| crystal | functional | remark | valence band step from the insulator to the semiconductor [eV] |
|---|---|---|---|
| InP with an amorphous Ca₀.₇Si₀.₃O₁.₁₁N₀.₁₂ overlayer | r²SCAN with hybrid band edges | a learned potential made the glass; this method failed its lab check | 1.272 |